DFT results

## BiSb3S3Te3 (space group R3m), substitutional P impurity at the Te site (next to 3 Sb), 8.33% P
PBE+D3(BJ) results
cell length a: 4.077 Å
lattice constant c: 56.94 Å
average bond length at the dopant site (3 nearest neighbors): 2.638 Å
ΔV/V (per-atom volumes): -1.773 %

## Bi4Se3Te3 (space group Cm)
r2SCAN+D3(BJ) results
cell length a: 7.384 Å
b: 4.262 Å
lattice constant c: 20.41 Å